{"formula": "chalcopyrite silver aluminium telluride", "case": "at 3 GPa", "xc": "HSE", "theoretical band gap [eV]": 2.3, "lab value": "AgAlTe2 (I-42d) at ambient pressure: band gap 2.27 eV"}
{"formula": "Y4Hf3Zr3O18", "sg": "Cm", "xc": "DFT-LDA", "theoretical band gap [eV]": 2.7}